DFT results

compound & space group & functional & speed of sound (longitudinal, polycrystalline) [km/s] & shear sound speed (polycrystalline) [km/s] & elastic Debye temperature θ_D [K] \\
\hline
Y2TiAl9 & P-3m1 & DFT-PBEsol & 6.966 & 4.272 & 539.5 \\